Relaxed structures from a DFT study of gaseous NbCl4(OiPr); name: tetrachloro(isopropoxo)niobium

They can include metastable forms and fragments. An ion may have rearranged or come apart. Learned potentials proposed many of the starting structures.

The neutral form of NbCl4(OiPr) (3 C, 4 Cl, 7 H, 1 Nb and 1 O atoms, singlet), relaxed in ωB97X-D3(BJ):
16
pbc="F F F"
Nb 0.923 2.029 0.725
Cl 1.347 4.206 1.446
Cl 1.831 1.177 2.624
Cl -1.291 2.66 0.62
Cl 2.315 2.286 -1.049
C -0.27 -1.008 -1.678
C -0.617 -0.583 -0.259
C -0.602 -1.72 0.751
O 0.324 0.405 0.159
H -1.016 -1.729 -2.044
H 0.722 -1.484 -1.706
H -0.264 -0.14 -2.353
H -1.597 -0.072 -0.243
H 0.384 -2.209 0.766
H -0.826 -1.346 1.761
H -1.361 -2.47 0.48

The cation of NbCl4(OiPr) (3 C, 4 Cl, 7 H, 1 Nb and 1 O atoms, charge +1, doublet), relaxed in ωB97X-D3(BJ):
16
pbc="F F F"
Nb 1.004 1.792 0.817
Cl 0.962 1.206 2.968
Cl 1.195 3.712 -0.646
Cl 3.071 1.178 0.243
Cl -0.373 3.718 1.324
C 0.27 -1.248 -1.44
C -0.731 -0.549 -0.547
C -1.228 -1.349 0.637
O -0.055 0.665 0.001
H -0.225 -2.111 -1.909
H 1.127 -1.619 -0.857
H 0.627 -0.584 -2.24
H -1.562 -0.117 -1.125
H -0.388 -1.724 1.242
H -1.902 -0.754 1.271
H -1.793 -2.215 0.26

The anion of NbCl4(OiPr) (3 C, 4 Cl, 7 H, 1 Nb and 1 O atoms, charge -1, doublet), relaxed in ωB97X-D3(BJ):
16
pbc="F F F"
Nb 0.997 1.982 0.54
Cl 0.513 3.513 2.265
Cl 3.046 1.377 1.672
Cl -1.027 2.687 -0.618
Cl 2.244 2.643 -1.343
C -0.172 -0.874 -1.455
C -0.643 -0.565 -0.039
C -0.843 -1.813 0.813
O 0.312 0.266 0.602
H -0.91 -1.505 -1.978
H 0.794 -1.403 -1.429
H -0.048 0.061 -2.021
H -1.584 0.012 -0.092
H 0.096 -2.384 0.883
H -1.157 -1.536 1.831
H -1.619 -2.46 0.369

The neutral form of NbCl3(OiPr) (3 C, 3 Cl, 7 H, 1 Nb and 1 O atoms, doublet), relaxed in ωB97X-D3(BJ):
15
pbc="F F F"
Nb -1.286 0.993 1.623
Cl -0.262 0.103 3.477
Cl -2.737 -0.677 1.002
Cl -2.43 2.883 2.21
C -0.066 -0.145 -1.849
C 0.73 0.252 -0.617
C 1.248 -0.933 0.182
O -0.115 1.075 0.217
H -0.434 0.745 -2.379
H -0.928 -0.768 -1.564
H 0.571 -0.723 -2.537
H 1.569 0.907 -0.904
H 0.416 -1.59 0.486
H 1.946 -1.524 -0.431
H 1.779 -0.598 1.086

The cation of NbCl3(OiPr) (3 C, 3 Cl, 7 H, 1 Nb and 1 O atoms, charge +1, singlet), relaxed in ωB97X-D3(BJ):
15
pbc="F F F"
Nb -0.459 0.754 2.289
Cl -0.223 -1.142 3.406
Cl -2.59 1.345 2.217
Cl 0.768 2.357 3.196
C -0.812 0.239 -1.586
C 0.454 0.145 -0.762
C 1.115 -1.216 -0.727
O 0.09 0.491 0.641
H -1.265 1.238 -1.515
H -1.544 -0.523 -1.273
H -0.557 0.056 -2.641
H 1.171 0.936 -1.03
H 0.406 -1.991 -0.399
H 1.45 -1.468 -1.745
H 1.997 -1.219 -0.07

The anion of NbCl3(OiPr) (3 C, 3 Cl, 7 H, 1 Nb and 1 O atoms, charge -1, triplet), relaxed in ωB97X-D3(BJ):
15
pbc="F F F"
Nb -1.442 1.387 0.828
Cl -2.869 -0.547 0.947
Cl -2.149 2.788 -0.993
Cl -1.794 2.578 2.876
C 0.274 -0.108 -1.444
C 1.018 -0.068 -0.106
C 1.054 -1.442 0.562
O 0.435 0.873 0.772
H 0.239 0.893 -1.901
H -0.764 -0.457 -1.299
H 0.76 -0.803 -2.15
H 2.06 0.26 -0.298
H 0.027 -1.789 0.759
H 1.564 -2.185 -0.077
H 1.587 -1.38 1.524
